First-principles data

When the initially clean wurtzite ZnO(10-10) surface after adsorption of 1.5 HCl molecules per nm² (1.34 nm^2 surface supercell) is calculated with r2SCAN+rVV10, the mean Bader charge per added hydrogen atom bonded to 1 O is 0.61 e and the ⟨d(H–O)⟩ for added H bonded to 1 O is 0.984 angstrom.
When a Ga atom (bonded to 5 O; 3.55 Å from the defect) at an O vacancy holding one H (charge +1; as H on metal; the missing O was bonded to 3 Ga and 1 Zn; nearest metals Ga at 1.8 Å, Ga at 2.2 Å, Ga at 2.3 Å, Zn at 2.3 Å and Ga at 2.9 Å) in a-InGaZnO (In:Ga:Zn = 1:3:2) is calculated with DFT-r2SCAN (remark: such values missed their lab check; a learned potential made the glass; the sign means little, as η is near 1), the ⁷¹Ga NMR quadrupolar coupling parameter C_Q is -5.5 MHz and the electric field gradient asymmetry parameter is 0.93.